DFT results

compound; symmetry; case; theory; remark; result
Co-Cu-Al compound Co2Cu2Al; #139; (0 0 1) surface, 14.2 Å thin film; GGA-PBEsol; -; "mean distance to the closest neighbouring atom 2.424 Å; distance between the top and bottom atomic planes of the slab 12.73 Å; shortest interatomic distance 2.417 Å"
lead tin selenide Pb3SnSe4; #139; -; BEEF-vdW; doubtful: it includes the strain energy of another functional's geometry; heat of formation -0.55 eV/atom